| crystal | space group | case | method | remark | E_vac − EF [eV] |
|---|---|---|---|---|---|
| Zr2TiNbN4 | P4mm | (110) surface, 8.9 Å film | PBEsol | - | 2.6 |
| (1 0 1) tetragonal TaPd₅Al₄ surface | P4/mmm, no. 123 | t_film = 8.7 Å | HSE12s | doubtful: the k-mesh, or the interpolation on it, may be too coarse | 4.2 |
| (1 0 0) tetragonal Ba₈Ca surface | I4/mmm, no. 139 | t_film = 12.8 Å | HSE06 | - | 2.3 |
| (1 1 0) monoclinic BaSr₄Ca₈ surface | C2/m, no. 12 | t_film = 5.2 Å | HSE06 | - | 2.6 |
| ScZrZn2 | Fm-3m | (110) surface, 4.7 Å film | OFR2 | - | 3.4 |
| (1 0 1) tetragonal PtAl₄Ge surface | P4/mmm, no. 123 | t_film = 10.3 Å | r2SCAN | doubtful | 4.0 |
| RuIn₃ | - | (100) surface slab, ~7 Å thick, outermost In replaced by Cd | HSEsol+SOC | - | 3.8 |
| (1 1 0) monoclinic Mg₃PdIn surface | C2/m, no. 12 | t_film = 8.3 Å | SCAN+rVV10 | - | 3.8 |
| Ti3Ge2 | P4/mbm | (100) surface, 13.5 Å film | optB86b-vdW | - | 4.0 |
| La3RhSe2 | - | (001) film, about 9 Å thick (on the ordered crystal's own axes), with Te for the outermost Se | BEEF-vdW | - | 3.9 |
| (1 1 1) L12 CrPt₃ surface | - | t_film = 4.5 Å | r2SCAN+SOC | - | 5.3 |
| (10-10) hexagonal HfRhGe surface | P-62m, no. 189 | t_film = 5.7 Å | PBEsol | - | 4.1 |
| (10-10) trigonal V₂Mo₃Cr₄ surface | P-3m1, no. 164 | t_film = 10.9 Å | HSEsol | - | 4.2 |
| (1 1 0) monoclinic BaIn₃Bi₂ surface | C2/m, no. 12 | t_film = 10.6 Å | PBEsol | - | 3.4 |
| (1 0 0) orthorhombic Hf₂ZrN surface | Cmmm, no. 65 | t_film = 7.2 Å | r2SCAN+SOC | - | 4.0 |
| (0 0 1) orthorhombic Ni₄ZnO₅ surface | Immm, no. 71 | t_film = 21.9 Å | vdW-DF | not the ground state | 4.6 |
| Sc6PdSi2 | P-62m | (10-10) surface, 6.3 Å film | HSE06 | - | 2.9 |
| (11-20) hexagonal Ti₄NiGaN₂ surface | P-6m2, no. 187 | t_film = 4.4 Å | r2SCAN | - | 3.6 |
| YIr3 | C2/m | (100) surface, 12.9 Å film | r2SCAN | - | 4.4 |
| (1 1 0) tetragonal NbPdGa surface | I4mm, no. 107 | t_film = 10.2 Å | r2SCAN | - | 4.3 |
| (1 1 0) tetragonal Nb₂MoNi surface | P4/mmm, no. 123 | t_film = 9.1 Å | LDA | - | 4.7 |
| monoclinic SnSbTe₃ | P2₁/m, no. 11 | nanosheet, 1 monolayer | r2SCAN+rVV10 | - | 5.0 |
| (0 0 1) tetragonal SrIr₄In₆ surface | I-42m, no. 121 | t_film = 10.0 Å | MS0 | - | 4.2 |
| (0 0 1) monoclinic Pt₇Ag₅ surface | C2/m, no. 12 | t_film = 20.6 Å | PBEsol | - | 5.4 |
| CaCu2Al | - | (11-20) film, about 10 Å thick | vdW-DF-cx | - | 3.5 |
| (1 1 0) tetragonal Y₂NiZn surface | P4/mmm, no. 123 | t_film = 9.7 Å | HISS | - | 3.3 |
| (1 0 0) tetragonal Ti₄CrGa₃ surface | I4/mmm, no. 139 | t_film = 4.3 Å | PBEsol | - | 4.3 |
| (1 0 0) tetragonal TiAl₃N₄ surface | I4/mmm, no. 139 | t_film = 10.3 Å | PBEsol | - | 2.3 |
| Mg4La2PtAg | Amm2 | (010) surface, 4.4 Å film | HSE06 | - | 3.1 |
| ZrVTe₄ | - | point defect As_Te (next to 1 V and 2 Zr) in a sheet, substituted fraction x = 1/24 | r2SCAN | doubtful | 5.3 |
| (1 1 0) cubic GdP surface | Fm-3m, no. 225 | t_film = 10.0 Å | r2SCAN | - | 3.8 |
| GdB₂ | - | (11-20) surface slab, ca. 8 Å thick | PBEsol | - | 2.9 |